Simulation summary

Task: estimate the LAK on r²SCAN geometries result for an O atom (bonded to 2 In and 2 Zn; 2.68 Å from the defect) at interstitial H (charge -1; as H on metal; nearest metals Zn at 1.7 Å, In at 1.9 Å, Zn at 2.9 Å, In at 2.9 Å and In at 3.4 Å) in low-density amorphous structure of InGaZnO₄ at 5.53 grams per cubic centimetre (remark: such values missed their lab check; a learned potential made the glass; usually not the lowest form at this charge).
Answer: C_Q(¹⁷O) 1.53 MHz